Simulation summary

r2SCAN on r2SCAN+rVV10 geometries run on antipolar Pbca Hf₀.₅Zr₀.₅O₂ (001) slab in vacuum (6 cation layers), indexed on a 10.0 × 5.2 × 5.1 Å cell, Hf and Zr in alternate planes, bare, doped with 1 Sr for Hf and 1 O vacancy per 53 Å² cell, dopants in the outermost cation layer (remark: not checked against measurements) finished: E_sol vs. SrO (rock salt, consumed) and HfO₂ (monoclinic, released) = -1.299 eV per Sr, doping-induced shift of the dopant-side vacuum level relative to the far-side vacuum level = -0.70 eV